First-principles data

crystal; space group; system; method; remark; result; measured
CmCl3; P63/m; +3.6% shear strain between [11-20] and [1-100]; HSE06+BSE; doubtful; "binding energy of the lowest direct exciton 1.010 eV; energy of the lowest bright exciton 4.849 eV; refractive index at 589 nm with excitons 2.018"; -
FeTiN; P4/nmm; spins up-up-down-down; rVV10; -; "density of states within about 0.4 eV of the Fermi level 0.776 states/eV per atom; largest spin moment on one atom 1.652 μB; energy relative to the parallel start 136.8 meV per Fe atom"; -
Y4Co2InGa3; Cm; -1.5% uniaxial strain along [010]; LDA; -; density of states within about 0.2 eV of the Fermi level 0.837 states/eV per atom; -
Kr; P63/mmc; -; TASK; -; electron effective mass 0.54 m_e; Kr (solid, Fm-3m): electron mass = 0.5 m_e (from Wannier series of methyl iodide impurity, impurity absorption spectra)
MoB4; Immm; -; HSE06; -; formation energy -0.19 eV/atom; -
Ag4Zn2Si2SeSTe6; P1; -; PBE0; doubtful; computed band gap 1.42 eV; -
In8Au2CaSr; Pmm2; -; PBEsol; -; formation energy -0.32 eV/atom; -
SnTa4C2As; P-6m2; +0.8% biaxial strain in the (0001) plane; PBEsol; -; computed band gap 0.00 eV; -